## LaPtGe3 in I4mm
DFT-r2SCAN results
nearest neighbours (Pt–Ge): 2.47 Å
nearest neighbours (La–Ge): 3.27 Å

## Cs2MnCl5 in I4mm
r²SCAN+U+rVV10 results
nearest neighbours (Mn–Cl): 2.30 Å
nearest neighbours (Cs–Cl): 3.55 Å